First-principles data

SevenNet-l3i5 (machine-learned potential) run on AuNbTi (No. 129), under an applied pressure of 4 GPa (remark: without LO-TO splitting) finished: top zone-centre optical mode = 218 cm⁻¹
DFT (PBEsol) run on Al₃BP₃Sb (No. 156) (remark: without LO-TO splitting) finished: top zone-centre optical mode = 544 cm⁻¹